{"compound": "HfTa2O6", "space_group": "P-3m1", "system": "(11-20) surface, 7.2 Å film", "method": "GGA-PBEsol", "electron affinity [eV]": 3.98}
{"compound": "HfWV2O8", "space_group": "Pmmm", "method": "GGA-PBEsol", "net magnetic moment [μB per atom]": 0.28}
{"compound": "Ni2Cu3 (10-11) surface", "space_group": "R-3m", "system": "6.4 Å film", "method": "GGA-PBE", "work function [eV]": 4.74}
{"compound": "rhombohedral germanium telluride (11-20) surface", "system": "6.2 Å film", "method": "GGA-PBE", "remark": "doubtful: it includes the strain energy of another functional's geometry", "surface energy [J/m²]": 0.36}
{"compound": "EuMg2Bi2 (0001) surface", "space_group": "P-3m1", "system": "7.6 Å film", "method": "GGA-PBEsol", "density of states within about 0.2 eV of the Fermi level [states/eV per atom]": 1.019, "spin polarisation near the Fermi level [%]": 98.12, "largest spin moment on one atom [μB]": 6.633}
{"compound": "ZrTi2", "space_group": "P-6m2", "method": "r²SCAN", "volume [Å³ per atom]": 18.9}
{"compound": "ordered WS0.5Se1.5", "space_group": "P3m1", "method": "HSE06@PBE", "calculated widest gap near the Fermi level [eV]": 1.277, "calculated gap between filled and empty levels [eV]": 1.277}
{"compound": "rock-salt HfN", "space_group": "Fm-3m", "system": "(001) surface, 4.5 Å film", "method": "GGA-PBEsol", "work function [eV]": 2.95, "expt.": "HfN (Fm-3m): work function 3.7 eV"}